## gallium(III) arsenide (GaAs), gallium-on-arsenic antisite defect, charge -1, spin 1/2, about C3v symmetry, nucleus: Ga with 4 As at 2.46 Å, 6.23 Å from the atom with the most spin, mean of 3 alike
PBEsol on HSE06 geometries results
remark: the isotropic part lacks core polarization
isotropic ⁶⁹Ga hyperfine coupling a: 35.6 MHz
axial ⁶⁹Ga hyperfine coupling b (A∥ = a + 2b): 5.37 MHz